Calculated properties

In the lab, bulk MnB (Pnma) shows a band gap of 0 eV (a metal, no gap). According to HSE06, the (001) surface of MnB (Cmcm) (8.8 Å film) has a computed band gap of 0.00 eV.
According to HISS, HgAsP (R3m) has a computed band gap of 0.66 eV.
Measurements on NaCl (Fm-3m) find a band gap of 8.75 eV (rock salt, mostly low-temperature values). At the r2SCAN level, rock-salt NaCl (Fm3̄m) shows a computed band gap of 6.04 eV.
At the r2SCAN+SOC level, a (112̄0) slab of LuCuSi (P6₃/mmc) (4.1 Å slab) shows a computed band gap of 0.36 eV.
According to TPSS, Cu4C4N4Se3S (R3m) has a computed band gap of 2.13 eV.
According to r2SCAN+rVV10, CuNiAl₄Ru₄ (P4/m) has a computed band gap of 0.00 eV.
According to PBEsol+DMFT, a (0001) slab of RbMo₃Se₃ (P6₃/m) (4.5 Å slab) has a computed band gap of 0.00 eV.
At the PBEsol level, a (001) slab of barite-type TlO₄Cl (3.7 Å slab) shows a computed band gap of 4.58 eV.
At the HSEsol level, SrMg₂InGe (I4mm) shows a computed band gap of 0.00 eV.
As measured, bulk Pd2Bi (phase not stated) has a band gap of 0 eV (a metal, no gap). At the HSE06 level, a (110) slab of Pd₂Bi (Cmc2₁) (10.1 Å slab) shows a computed band gap of 0.00 eV.
According to GW (G0W0 from PBEsol), Cs₃AuO (P6₃/mmc) has a computed band gap of 2.32 eV.
According to r2SCAN, CsRbAg₂SSe (Pm) has a computed band gap of 2.09 eV.
According to rev-vdW-DF2, HfPd₆Zn₅ (Cmmm) has a computed band gap of 0.00 eV.
At the HSE06 level, a (110) slab of YMn₄Si₂ (Cmmm) (14.7 Å slab) shows a computed band gap of 0.00 eV.
According to HSE03, Cu₃Sc₃SiSe₈ (P4̄) has a computed band gap of 2.04 eV.
Experiment gives bulk LaRhSi2 (oC16 (CeNiSi2 type), Cmcm) a band gap of 0 eV (a metal, no gap). According to r2SCAN, a (010) slab of LaRhSi₂ (P2₁/m) (8.2 Å slab) has a computed band gap of 0.00 eV.